Simulation summary

When silver on Ga₂AsSb(001) is calculated with r²SCAN, the interface energy is 0.675 J m-2.